First-principles data

rev-vdW-DF2 run on Al(Me-amd)(CH3) surface species on Al/Ru-terminated RuAl(110), Me-amd: N,N'-dimethylacetamidinate finished: adsorbate C–C bond length = 1.49 Å
rev-vdW-DF2 run on CH3CH2CH3 on η2-CuAl(001), Al/Cu termination, axes chosen so that b < c < a finished: adsorbate C–C bond length = 1.53 Å